First-principles data

HfMnAu4 (space group P4/mmm), (101) surface, 9.6 Å film by HSE => WF 4.70 eV
NbRuCu(110) (space group I4mm), 11.4 Å thick film by SevenNet-l3i5 (machine-learned potential) => γ_surf 1.95 J/m²
BaPtSn3 (space group I4mm), neutral Pt vacancy (V_Pt), 25-atom supercell by rev-vdW-DF2 => density of states within about 0.4 eV of the Fermi energy 0.372 states/eV per atom
zinc metavanadate (space group Amm2), neutral Zn-on-vanadium antisite defect (Zn_V) (7-fold site), 36-atom supercell by r²SCAN+D3(BJ)-ATM (remark: doubtful: the moment doesn't fit the electron count, so bands are partly filled on this k-mesh) => net spin magnetisation per cell 2.779 μ_B, max. atomic spin moment ms 1.503 μ_B
ZnSnPSb (space group Cc), (010) surface, 4.2 Å film by HISS => conduction band minimum below the vacuum level 4.17 eV
TiCoNiCu (space group Pmmm), Pt substitutional on Ni (Pt_Ni), 1 of 8 replaced by GGA-PBEsol => ΔE_sub -0.63 eV
In2GaTe3 (space group C2/m) by MACE-MPA-0 (machine-learned potential) => lowest optical-branch frequency at the BZ center (negative for an imaginary mode) 35.60 1/cm
ordered In0.75Al0.25Sb(11-20) (space group P3m1), 9.1 Å thick film by r²SCAN => ionization potential 5.07 eV
B5P2AsSb2(100) (space group C2), 7.7 Å thick film by SG4 => γ_surf 1.80 J/m²
Hf2Zr7(10-10) (space group P-62m), 22.4 Å thick film by HSE => WF 4.27 eV
Ir5Co (space group P-62m) by PBEsol+SOC (remark: not the ground state) => magnetic moment 0.21 μB per atom
AlGa3Ge4Se4 (space group Pm) by r²SCAN+D3(BJ) => ρ 4.840 g/cm3, mean nearest-neighbour (NN) spacing 2.429 Å, a 6.685 Å, lattice constant b 3.865 Å, cell parameter along the c axis 11.41 Å, lattice parameter β (conventional cell) 101.2 deg
Ti2Pt2InSb (space group I-42d) by vdW-DF2 => calculated band-gap energy 0.74 eV
SrIr2In2 (space group I4/mmm), (100) surface, 4.5 Å film by HSE => calculated band-gap energy 0.00 eV
SrZn2F6 (space group P-31m) by BEEF-vdW => elastic constant C44 33.41 GPa, polycrystalline Poisson's ratio ν (Hill average) 0.328, polycrystalline longitudinal sound velocity 4.935 km/s, S-wave velocity of the polycrystalline material 2.499 km/s, θD^el 337.2 K
La2Ag3Ni (space group Pmm2) by GGA-PBEsol => atomic volume 22.4 Å³ per atom
AcFBrI, S substitutional on F (S_F) in a sheet, 1 of 9 replaced by GGA-PBEsol => ΔE_sub 5.56 eV
TlCuMnSe2 (space group I-4m2), Al substitutional on Mn (Al_Mn), 1 of 5 replaced by r²SCAN+rVV10 (remark: not the ground state) => ΔE_sub 0.55 eV
Ta2MoMn(110) (space group P4/mmm), 11.0 Å thick film by LDA (VWN) => density of states within about 0.2 eV of the Fermi energy 0.922 states/eV per atom
Ti2VAu (space group P42/mmc), neutral V vacancy, 32-atom cell by vdW-DF-cx (remark: doubtful) => density of states within about 0.4 eV of the Fermi energy 1.058 states/eV per atom, spin polarisation in the vicinity of the Fermi level -0.05 %, net spin magnetisation per cell 3.104 μ_B, max. atomic spin moment ms 1.814 μ_B
cubic lanthanum(III) oxide, Nb substitutional on La (Nb_La) (site 1 of 2), 1 of 16 replaced by HISS (remark: doubtful: the moment doesn't fit the electron count, so bands are partly filled on this k-mesh) => calculated width of the largest electronic gap close to EF 3.117 eV, calculated ε(lowest unoccupied) − ε(highest occupied) 0.000 eV, net spin magnetisation per cell 1.75 μ_B, max. atomic spin moment ms 0.604 μ_B; vs experiment: La2O3 (C-form, Ia-3): optical gap 5.6 eV (film, onset of strong absorption, UV absorption edge)
palladium (space group Fm-3m), substitutional As (As_Pd), 1 of 27 replaced by MACE-MPA-0 (machine-learned potential) => ΔE_sub -1.17 eV
Cu3Au-type PtCu3, Nb substitutional on Pt (Nb_Pt), 1 of 8 replaced by SCAN+rVV10 (remark: doubtful: the average over energy may be far from the value at the Fermi level itself, and can even change the other way) => density of states within about 0.4 eV of the Fermi energy 0.445 states/eV per atom
Pd7BiAs2 (space group Fmmm), neutral Pd vacancy (V_Pd) (10-fold site), 30-atom supercell by LDA => density of states within about 0.4 eV of the Fermi energy 0.481 states/eV per atom